## MgFe2O4 (space group I41/amd), +0.8% biaxial strain in the (100) plane
PBEsol results
magnetic moment per atom: 0.01 Bohr magnetons per atom
expt.: unstrained MgFe2O4 (spinel, Fd-3m): saturation moment per atom 0.157 μB

## Mn2CoPt (space group P4/mmm), on the lattice of Mn2CoNi
TPSS results
magnetic moment per atom: 2.20 Bohr magnetons per atom

## WVS2Se2 (space group P-6m2)
r2SCAN+rVV10 results
magnetic moment per atom: 0.16 Bohr magnetons per atom

## WTi2VO8 (space group Pmmm), using the WNb2VO8 cell parameters
PBE results
magnetic moment per atom: 0.17 Bohr magnetons per atom